Cu₄Al₃ (R3m, no. 160) by DFT (PBEsol) (remark: without LO-TO splitting) -> highest optical phonon frequency at Γ 336 1/cm
Ni₃Al(001) surface (Pmmn, no. 59), 12.8 Å slab by PET-MAD-S 1.6 (machine-learned potential) -> surface energy σ 2.18 J/m2